First-principles data

crystal, symmetry, system, theory, remark, result
TiZrCa₂Si₂O₁₀, P-1, point defect La(Ca), hybrid DFT (HSE06), further charges may be stable, transition level above valence band (+1/0) 3.97 eV; transition level below conduction band (+1/0) 1.04 eV
Hf2ON2, I4/mmm, Hf vacancy, hybrid DFT (HSE06), -, transition level above valence band (+4/+2) 0.47 eV; transition level below conduction band (+4/+2) 2.56 eV; transition level above valence band (+2/+1) 1.43 eV; transition level below conduction band (+2/+1) 1.59 eV; transition level above valence band (+1/-3) 1.48 eV; transition level below conduction band (+1/-3) 1.54 eV
Cd₂ZnS₃ (cadmium zinc sulfide), Imm2, point defect Al(Zn), r2SCAN with HSE06 band edges, -, transition level above valence band (+1/0) 2.34 eV; transition level below conduction band (+1/0) 0.03 eV
NdBa₂SbO₆, R-3, point defect N(O), r2SCAN with HSE06 band edges, 4f levels left out, transition level above valence band (0/-1) 2.32 eV; transition level below conduction band (0/-1) 3.41 eV
AuAlTe₂ (gold aluminum telluride), P4₂/m, point defect Al(Te), hybrid DFT (HSE06), "further charges may be stable; From another starting structure this defect rearranged the whole cell, so a lower form exists, its energies are upper limits, and its levels may be wrong", transition level above valence band (+3/+1) 0.15 eV; transition level below conduction band (+3/+1) 2.27 eV; transition level above valence band (+1/-1) 1.17 eV; transition level below conduction band (+1/-1) 1.25 eV; transition level above valence band (-1/-2) 2.30 eV; transition level below conduction band (-1/-2) 0.12 eV
ordered ZnTe₀.₅Se₀.₅, P-4m2, point defect Se(Zn), r2SCAN+rVV10 with HSE06 band edges, further charges may be stable, transition level above valence band (+1/0) 0.20 eV; transition level below conduction band (+1/0) 1.79 eV; transition level above valence band (0/-2) 1.38 eV; transition level below conduction band (0/-2) 0.61 eV
ZnCdSi₂P₄, I-4, point defect Fe(Zn), hybrid DFT (HSE06), -, transition level above valence band (+1/0) 0.07 eV; transition level below conduction band (+1/0) 2.06 eV; transition level above valence band (0/-1) 1.77 eV; transition level below conduction band (0/-1) 0.36 eV
β-CuSCN, P6₃mc, point defect Cl(S), hybrid DFT (HSE06), -, transition level above valence band (0/-1) 1.06 eV; transition level below conduction band (0/-1) 2.14 eV